{"formula": "CoFe3V", "sg": "#11", "xc": "r²SCAN", "calculated band gap [eV]": 0.00}